Computed values

Task: estimate the HSE06 hybrid DFT result for a substitutional H impurity at the O site in PbZrO$_{3}$ in Pbam, no. 55 (Wyckoff site 4g with 2 Zr and 1 Pb neighbors at an average distance of 2.21 Å).
Answer: r$_{min}$(H–Zr), charge state q = +1 2.23 Å, hydrogen displacement from the lattice site in the +1 charge state 0.01 Å, r$_{min}$(H–Zr), charge state q = -1 2.17 Å and hydrogen displacement from the lattice site in the -1 charge state 1.15 Å